Computed values

* Sr6As3O2 (I4/mmm): r²SCAN+rVV10 interband imaginary permittivity ε″ at 0.5 eV 19, interband imaginary permittivity ε″ at 0.75 eV 3.6, interband imaginary permittivity ε″ at 1 eV 5.2, interband imaginary permittivity ε″ at 1.25 eV 1.3, interband imaginary permittivity ε″ at 1.5 eV 0.44, interband imaginary permittivity ε″ at 2 eV 0.83
* ScInAl (P-6m2): DFT (r2SCAN) absorption cross section per unit volume of a small sphere in water from 400 to 700 nm 12 μm²/μm³, absorption cross section per unit volume of a small sphere in water from 700 to 1350 nm 5.1 μm²/μm³